Computed values

Q: What does r2SCAN's bands and phonons, by Fröhlich's formula give for Ag2BeSnSe4 in I-4?
A: The larger of the electron and hole Fröhlich coupling constants, using r2SCAN phonons is 0.6.